formula; symmetry; system; method; surface energy [J/m2]
CaAuBi; F-43m; (100) surface; r2SCAN; 0.66
rubidium gold selenide (Rb6Au2Se); No. 71; (012) slab; r2SCAN+rVV10; 0.22
In2SnTe; I-42d; (110) surface; r2SCAN+rVV10; 0.48
K2Pb2O3; I213; (110) surface; r2SCAN+rVV10; 0.63